Computed values

[rev-vdW-DF2//r²SCAN+rVV10] H-terminated Ge(001)-(2×1), reaction GeH3SiH3(g) + H* → GeH3* + SiH4(g) (exchange with a surface group; the molecule's Ge atom gives one of its own H atoms to the leaving group, and takes the surface's) at a surface Ge atom, A = 2.56 nm² per surface cell (remark: not checked against measurements; the saddle covers only part of the step): ΔE‡ (from the adsorbed state) = 1.41 eV, apparent activation energy (TS relative to the separated reactants) = 1.07 eV, reverse barrier from the adsorbed products = 1.71 eV, overall activation energy, largest rise from any state to a later one, with desorption included = 1.41 eV